Al1 Ga1 P2 in R3m, No. 160, Ge_Al defect, 1 in 7 by GGA-PBEsol → lattice parameter a 3.824 Å, unit cell dimension c 19.36 Å, mean dopant–neighbour distance over the 4 closest atoms 2.407 Å, relative change in volume per atom -0.577 %
Ba1 Hf1 O6 Sr1 Zr1 in I-4, No. 82 by GGA-PBE → lattice parameter a 5.870 Å, unit cell dimension c 8.411 Å
Ga3 In1 P4 in Cm, No. 8 by GGA-PBEsol → lattice parameter a 13.00 Å, unit-cell parameter b 3.915 Å, unit cell dimension c 6.800 Å, density 4.363 g/cm^3, ⟨d_NN⟩ 2.369 Å, lattice parameter β (conventional cell) 99.92 degrees
N3 Nb1 Ta1 V1 in P3, No. 143 by GGA-PBEsol → lattice parameter a 5.083 Å, unit cell dimension c 2.808 Å
Ge1 Si3 W2 in Amm2, No. 38 by GGA-PBEsol → lattice parameter a 4.570 Å, unit-cell parameter b 4.574 Å, unit cell dimension c 7.917 Å, density 10.53 g/cm^3, ⟨d_NN⟩ 2.610 Å, minimum distance between any two atoms 2.590 Å
Zr2AlC MAX phase in P63/mmc by LDA → lattice parameter a 3.270 Å, unit cell dimension c 14.39 Å, density 5.518 g/cm^3, ⟨d_NN⟩ 2.451 Å, minimum distance between any two atoms 2.263 Å [measured: a = 3.32, c = 14.56 Å, density 5.3 g/cm³ (theoretical density from lattice parameters)]
VNbSe4 in P2/m by PBE+D3(BJ) → lattice parameter a 5.861 Å, unit-cell parameter b 3.385 Å, unit cell dimension c 6.014 Å, density 6.397 g/cm^3, ⟨d_NN⟩ 2.516 Å, lattice parameter β (conventional cell) 90.03 degrees
As1 Ga3 Sb2 in P3m1, No. 156, Sn_Sb defect (site 1 of 2), 1 in 8 by GGA-PBE → lattice parameter a 4.277 Å, unit cell dimension c 10.57 Å, mean dopant–neighbour distance over the 4 closest atoms 2.636 Å, relative change in volume per atom -0.060 %